Within DFT-HSE06, a (100) slab of triclinic Au$_5$BiS$_4$ (gold bismuth sulfide) [P-1, no. 2] (8.1 Å thick film) (remark: doubtful: this k-mesh is coarse for a metal) is found to have a valence band maximum below the vacuum level of 5.70 eV. A (010) slab of orthorhombic V$_2$TiO$_5$ (vanadium titanium oxide) [Cmcm, no. 63] (9.6 Å thick film) was studied in DFT-r2SCAN, where its valence band maximum below the vacuum level equals 4.51 eV. Within HISS+SOC, a (100)-oriented orthorhombic Sc-Ta-Co-Bi compound ScTaCo$_2$Bi$_2$ surface [Pmn2$_1$, no. 31] (6.4 Å thick film) is found to have a valence band maximum below the vacuum level of 4.24 eV. a (11-20)-oriented trigonal ordered Cs$_{1.5}$Rb$_{1.5}$Bi surface [P3m1, no. 156] (12.9 Å thick film) was studied in DFT-r2SCAN, where its valence band maximum below the vacuum level equals 2.25 eV.